Simulation summary

Crystal; Space group; Case; Method; Remark; Substitution energy [eV]
AlGa2PAs2; Cm; selenium replacing arsenic (Se_As), 1/10 substitution; MS1; doubtful: it includes the strain energy of another functional's geometry; 0.82